a-InGaZnO$_4$ at a low density of 4.75 g/cm³, Ga atom (bonded to 4 O; 2.35 Å from the defect) at interstitial H (charge -1; as a hydroxyl; nearest metals Ga at 2.4 Å, Ga at 2.5 Å, Zn at 2.5 Å, Zn at 3.2 Å and In at 3.4 Å) by LAK on r2SCAN geometries (remark: such values missed their lab check; a learned potential made the glass; metals trap two of the electrons, and in HSE06 such forms are almost never as stable as charge +1; includes a lasting rearrangement of the glass) → ⁷¹Ga NMR quadrupolar coupling parameter C_Q 21.8 MHz